Computed values

Q: What does r2SCAN ΔSCF on r2SCAN+rVV10 geometries give for a C atom (bonded to H, 2 C and Hf) of intact adsorbed HfCp(NMe2)3 on hydroxylated m-HfO₂(001) at a bridging OH coverage of 7.6 nm⁻² (coverage 0.95 × 10¹⁴ cm⁻²) (remark: not checked against measurements; partly dissociated, with a bond stretched by over 18%; at best metastable, as a reacted form is lower)?
A: The C 1s core-level shift with respect to C bound to H, 2 C and Hf in gas-phase CpHf(NMe2)3 is -1.34 eV, the initial-state part of the C 1s shift (relative to C bonded to H, 2 C and Hf in gaseous HfCp(NMe2)3) is -0.22 eV and the final-state (screening) contribution to the C 1s core-level binding-energy shift relative to C bonded to H, 2 C and Hf in gaseous HfCp(NMe2)3 is -1.12 eV.

Task: estimate the HSE06 ΔSCF result for a C atom (bonded to 1 C at 1.47 Å and 3 Si at 1.70 to 1.97 Å; bonded to the added C; 5.5 Å into the 4H-SiC from the interface at the Si face (0001) of 4H-SiC) at interstitial C (charge -2; 6.6 Å into the 4H-SiC from the interface at the Si face (0001) of 4H-SiC) in a stack of SiO₂ on the (0001) and (000-1) surfaces of 4H-SiC (remark: atoms' shifts narrowly missed their lab check; one small model of the interface).
Answer: C 1s CLS vs. the mean BE inside defect-free 4H-SiC -2.65 eV

Task: estimate the PBEsol ΔSCF on r2SCAN+rVV10 geometries result for a C atom (in C2H6N; bonded to 3 H and N; C-N 1.46 Å) of reacted Ta(NMe2)5 (split into C8H24N4Ta (on Mo and O) and C2H6N (on Mo)) on Mo(110), with half a layer of O in threefold hollows (2×1) (coverage 0.89 per nm²) (remark: not checked against measurements; other products may be lower).
Answer: C 1s binding energy plus the adsorbate-free surface's work function, minus the 1s binding energy of C bonded to 3 H and N in gas-phase Ta(NMe2)5 -0.25 eV

Task: estimate the HSE06 ΔSCF on r2SCAN+rVV10 geometries result for a C atom (in C9H24N3Zr; bonded to 3 H and N; 3.9 Å above the adsorbate-free surface's top heavy atom; one of 2 alike) of the adsorbed product of the step O-H* + Zr(NEtMe)4 → O-Zr(NEtMe)3* + HNEtMe on α-cristobalite SiO2(101) with 4.9 single silanols per nm² (coverage 0.61 per nm²) (remark: not checked against measurements; the product may have lower forms).
Answer: C 1s core-level shift (CLS) vs. gas-phase Zr(NEtMe)4 C bonded to 3 H and N, mean of 4 alike atoms -0.13 eV

Q: What does PBEsol ΔSCF on r2SCAN+rVV10 geometries give for a C atom (bonded to 3 H and C; C-C 1.53 Å; one of 3 alike) of intact adsorbed W(NtBu)2(NMe2)2 on pristine β-Si₃N₄(0001) (coverage 0.67 × 10¹⁴ cm⁻²) (remark: not checked against measurements; the surface is metastable, as it has a lower form; partly dissociated, with a bond stretched by over 18%)?
A: The core-level C 1s binding-energy shift (relative to C bonded to 3 H and C in gaseous W(NtBu)2(NMe2)2) is 0.17 eV.

Q: What does PBEsol ΔSCF on r2SCAN+rVV10 geometries give for a C atom (in a molecule with no bond to the surface; bonded to 2 H, N and C; one of 8 alike) of intact adsorbed Hf(NEt2)4 on hydroxylated α-Al₂O₃ (0001) facet with bridge-bonded OH at a surface concentration of 15.3/nm² (coverage 0.73 × 10¹⁴ cm⁻²) (remark: not checked against measurements)?
A: The core-level C 1s binding-energy shift (relative to C bonded to 2 H, N and C in gaseous Hf(NEt2)4, a mean over 8 such atoms) is -0.78 eV.

Q: What does PBEsol ΔSCF on r2SCAN+rVV10 geometries give for a C atom (in CH3; bonded to 3 H, and to Ti of the surface; one of 2 alike) of the adsorbed product of the step AlMe2* → AlMe* + Me* (earlier: AlMe3 monomer dissociates at its bond to Me) on clean (101)-oriented anatase-type TiO₂ surface (coverage 0.86 × 10¹⁴ cm⁻²) (remark: not checked against measurements; the product may have lower forms)?
A: The C 1s XPS chemical shift vs. gas-phase Al(CH3)3 (its C bonded to 3 H and Al) is -1.57 eV.

Q: What does r2SCAN ΔSCF on r2SCAN+rVV10 geometries give for a C atom (bonded to 3 H and N; one of 4 alike) of intact adsorbed SiMe2(NMe2)2 on bare Cu(100) (coverage 0.99 per nm²) (remark: not checked against measurements; the hole is probably overscreened in this small cell)?
A: The work-function-corrected C 1s BE shift (adsorbate-free surface Φ added) relative to C bonded to 3 H and N in gas-phase Me2Si(NMe2)2 is -0.40 eV and the final-state (screening) part of the C 1s shift (relative to C bonded to 3 H and N in gaseous SiMe2(NMe2)2, after adding the adsorbate-free surface's work function) is -2.23 eV.

Q: What does PBEsol ΔSCF on r2SCAN+rVV10 geometries give for a C atom (in C4H10AlO; bonded to 3 H and Al) of reacted AlMe2(OiPr) (split into C4H10AlO (on Ga and O) and CH3 (on Ga)) on pristine β-Ga₂O₃(010) (coverage 0.73 × 10¹⁴ cm⁻²) (remark: not checked against measurements; the surface is metastable, as it has a lower form; other products may be lower)?
A: The ΔEB(C 1s) relative to gaseous Me2AlOiPr (reference C bound to 3 H and Al) is -0.88 eV.

Task: estimate the RPBE ΔSCF on r2SCAN+rVV10 geometries result for a C atom (bonded to 3 H, and to Si of the surface) of intact adsorbed CH3 on clean C54 TiSi₂(001) surface (coverage 0.64 × 10¹⁴ cm⁻²) (remark: not checked against measurements; the thin slab distorts; the surface is metastable, as it has a lower form).
Answer: shift in C 1s core ionisation energy (binding energy plus adsorbate-free surface work function) relative to carbon attached to 4 H in CH₄ gas -2.86 eV

Task: estimate the PBEsol ΔSCF on r2SCAN+rVV10 geometries result for a C atom (in C4H10Al; bonded to 3 H and C; 4.0 Å above the adsorbate-free surface's top heavy atom) of reacted AlEt3 (split into C4H10Al (on O) and C2H5 (on Zn)) on hydroxylated wurtzite ZnO(0001), with 5.6 bridging OH per nm² (coverage 0.92 per nm²) (remark: not checked against measurements; the slab has an unscreened polarization field; other products may be lower).
Answer: shift in carbon 1s binding energy from that of carbon bonded to 3 H and one C in the gas-phase AlEt3 monomer -2.34 eV

Q: What does all-electron r2SCAN ΔSCF on r2SCAN+rVV10 geometries give for a C atom (bonded to O and N) of gaseous isocyanic acid (HNCO) (free gas-phase molecule)?
A: The C 1s binding energy shift relative to C bonded to 4 H in gas-phase CH₄ is 4.98 eV.

Q: What does HSE06 ΔSCF on r2SCAN+rVV10 geometries give for a C atom (bonded to 3 H and Pt; C-Pt 2.07 Å) of intact adsorbed Pt(MeCp)Me3 on bare, unpassivated (101̄0) GaN (coverage 1.01 × 10¹⁴ cm⁻²) (remark: not checked against measurements; partly dissociated, with a bond stretched by over 18%; at best metastable, as a reacted form is lower)?
A: The core-level C 1s binding-energy shift (relative to C bonded to 3 H and Pt in gaseous Pt(MeCp)Me3) is 0.10 eV.

Q: What does r2SCAN ΔSCF on r2SCAN+rVV10 geometries give for a C atom (in C5H5; bonded to H and 2 C; C-C 1.36 to 1.45 Å; one of 2 alike) of the adsorbed product of the step MgCp2 → Mg(C5H5)* + C5H5* on adsorbate-free Ge(100) with buckled Ge-Ge dimers in a p(2×2) arrangement (coverage 0.78 × 10¹⁴ cm⁻²) (remark: not checked against measurements; the product may have lower forms)?
A: The C 1s CLS (zero at C attached to H, 2 C and Mg in gas-phase Mg(Cp)2) is -1.09 eV, the initial-state component of the C 1s core-level binding energy shift, referenced to C bonded to H, 2 C and Mg in isolated gas-phase MgCp2 is 0.98 eV and the final-state effect on the C 1s BE shift, referenced to C bonded to H, 2 C and Mg in the gas-phase MgCp2 molecule is -2.07 eV.

Q: What does r2SCAN ΔSCF on r2SCAN+rVV10 geometries give for a C atom (bonded to 2 H, C and Al; one of 3 alike) of intact adsorbed AlEt3 on fluorine-passivated Si(100)-2×1 surface with a single F on every dimer atom (coverage 0.85 × 10¹⁴ cm⁻²) (remark: not checked against measurements; at best metastable, as a reacted form is lower)?
A: The ΔBE(C 1s) vs. C bonded to 2 H, C and Al in AlEt3(g) is -1.09 eV, the ΔEIS(C 1s) relative to C bonded to 2 H, C and Al in gaseous AlEt3 is -0.01 eV and the final-state (screening) contribution to the C 1s core-level shift relative to C bonded to 2 H, C and Al in gaseous AlEt3 is -1.08 eV.

Task: estimate the RPBE ΔSCF on r2SCAN+rVV10 geometries result for a C atom (bonded to H and 2 C; one of 2 alike) of intact adsorbed RuCp2 on NiSi(010) (clean surface, Pnma indexing, b = shortest axis) (coverage 0.89 × 10¹⁴ cm⁻²) (remark: not checked against measurements; the thin slab distorts; the surface is metastable, as it has a lower form; partly dissociated, with a bond stretched by over 18%).
Answer: vacuum-referenced C 1s binding-energy shift (work function of the adsorbate-free surface added) vs. C bonded to H, 2 C and Ru in gas-phase bis(cyclopentadienyl)ruthenium -1.32 eV